Calculated properties

Calculations on MgTi₂WN₄ (P6₃/mmc) (wavelength: 633, thickness: 10) with DFT-PBEsol yield a mean absorption of a small sphere in water from 400 to 700 nm of 14.8 μm² per μm³, a mean absorption of a small sphere in water from 700 to 1350 nm of 10.6 μm² per μm³ and a mean ε2 of the transitions between bands from 800 to 2500 nm of 18.2.
With Boltzmann equation in PET-OMat, on a structure that the potential relaxed and DFT didn't, we obtain for NiAl₂GeO₆ (R3) (temperature: 300) a share of the lattice thermal conductivity that is tunnelling between modes at 300 K by the Boltzmann equation in a learned potential of 2.90 %, a share of the heat-carrying phonons' scattering that is by four-phonon collisions at 300 K by the Boltzmann equation in a learned potential of 2.3 %, a free path beyond which half of the heat is carried at 300 K by the Boltzmann equation in a learned potential of 50.7 nm, a lattice thermal conductivity along a at 300 K by the Boltzmann equation in a learned potential of 14.14 W/(m K), a lattice thermal conductivity along b at 300 K by the Boltzmann equation in a learned potential of 14.14 W/(m K) and a lattice thermal conductivity along c at 300 K by the Boltzmann equation in a learned potential of 13.05 W/(m K).
With r2SCAN+rVV10, we obtain for the PoTe (210) surface (P2) a surface energy of 0.3 J/m2.
With DFT-r2SCAN, we obtain for Li₃GeSb₃Te₇ (R3m) an energy of formation of -0.4 eV/atom.
With GW (G₀W₀@r2SCAN), we obtain for BeSc₂S₄ (Fd3̄m) a calculated band gap of 2.0 eV.
Calculations on KHI₂ (Pmn2₁) with r2SCANh yield a static permittivity of 6.
With DFT-r2SCAN, we obtain for K6MgCl8 (Fm-3m) a volume of 32 Å³/atom.
Calculations on Y₄InS₃ (Pm3̄m) with DFT-r2SCAN yield a shear modulus of 50 GPa and a Young's modulus of 123 GPa.
Calculations on MnInAlS₄ (I4̄) with DFT-r2SCAN yield a density of 3.32 g/cm³, an energy above competing phases of 25 meV/atom and a cohesive energy of 4.04 eV/atom.
Calculations on Ni3H2Se (P4/nmm) with DFT-r2SCAN (remark: the magnetic order is undecided) yield a net moment of 0.1 μB/atom.
Calculations on ZrSnO₃ (R3̄) with DFT-r2SCAN yield a density of 4.70 g/cm³ and a cohesive energy of 6.16 eV/atom.
With r2SCAN with the gap of HSE06, with independent particles, we obtain for La₄SbO₃SeF (P2) (gap: HSE06, wavelength: 193, period: 100, width: 30, height: 150) a film's refractive index n at 193 nm of 1.97 and a film's extinction coefficient k at 193 nm of 1.46.
With DFT-HSE06, we obtain for AsP₇ (R3) a calculated band gap of 1.8 eV.
Calculations on Ge₂As₂Se (Cmc2₁) with DFT-HSE06 yield a calculated least direct gap of 1.22 eV.
With r2SCAN+rVV10, we obtain for the Cs₂TlAsTe₃ (100) surface (P2₁3) a surface energy of 0.2 J/m2.
With r2SCAN+rVV10, we obtain for the (201̄) face of tantalum triselenide (TaSe₃) (P2₁/m) a work function of 5.3 eV.
With AMSET without the carriers' screening of phonons (r2SCAN's bands fitted to HSE06's, with spin-orbit coupling), we obtain for Na₂InGaGe₄ (Cc) (temperature: 600, bands: hse06, carriers: holes, doping: 19) a mobility of holes at 600 K by AMSET of 88 cm²/(V s), a mobility of holes at 600 K by AMSET along the second-best axis of 107 cm²/(V s), a share of polar phonons in the pure crystal's scattering of holes at 600 K of 90 %, a rate at which polar phonons scatter holes in the pure crystal at 600 K of 37.0 per ps, a mobility with 10¹⁹ holes per cm³ at 600 K by AMSET of 73 cm²/(V s) and a conductivity with 10¹⁹ holes per cm³ at 600 K by AMSET of 118 S/cm.
Calculations on RbTaTeO₆ (Imma) (temperature: 300) with DFT-r2SCAN yield a lattice thermal conductivity in its best direction at 300 K by the Boltzmann equation in r2SCAN of 4.45 W/(m K), a mean lattice thermal conductivity with one isotope of each element at 300 K by the Boltzmann equation in r2SCAN of 3.59 W/(m K), a share of the heat-carrying phonons' scattering that is by four-phonon collisions at 300 K by the Boltzmann equation in r2SCAN of 14.5 %, a free path beyond which half of the heat is carried at 300 K by the Boltzmann equation in r2SCAN of 7.3 nm, a lattice thermal conductivity along a at 300 K by the Boltzmann equation in r2SCAN of 3.50 W/(m K) and a lattice thermal conductivity along b at 300 K by the Boltzmann equation in r2SCAN of 4.45 W/(m K).
Calculations on PbSi (F4̄3m) with DFT-r2SCAN yield an energy of formation of 0.4 eV/atom.
Calculations on ordered Ge₀.₇₅Si₀.₂₅O₂ (Cmmm) (temperature: 300) with Boltzmann equation in the hybrid HSE06 yield a mean lattice thermal conductivity at 300 K by the Boltzmann equation in HSE06 of 39.74 W/(m K), a lattice thermal conductivity in its worst direction at 300 K by the Boltzmann equation in HSE06 of 33.89 W/(m K), a ratio of the best direction's lattice thermal conductivity to the worst's at 300 K by the Boltzmann equation in HSE06 of 1.42, a mean width of the phonons, as a share of their frequency, at 300 K by the Boltzmann equation in HSE06 of 0.79 % and a share of the lattice thermal conductivity that is tunnelling between modes at 300 K by the Boltzmann equation in HSE06 of 1.28 %.
With r2SCAN with independent particles and HSE06's gap, we obtain for W₁₃Mo₁₂Se₂₄S₂₆ (P6̄) (gap: HSE06, wavelength: 589, thickness: 500) a spread of the onset of absorption between polarisations of 0.52 eV, an absorption coefficient at 589 nm of 0.40 per μm, a limiting solar efficiency of a film 500 nm thick of 13.6 % and an electronic permittivity by independent particles of 11.70.
Calculations on Ag₂ZnSiTe₄ (I4̄) (temperature: 300, bands: hse06, carriers: electrons, doping: 19) with perturbation theory (r2SCAN) yield an electronic permittivity, as AMSET was given it of 9.3.
With r2SCAN+D4, we obtain for ScSiTe (P4/nmm) a bulk modulus of 67 GPa.
With DFT-r2SCAN, we obtain for the ordered In₁.₅Ga₀.₅O₃ (011̄2) surface (R3) a surface energy of 1.4 J/m2.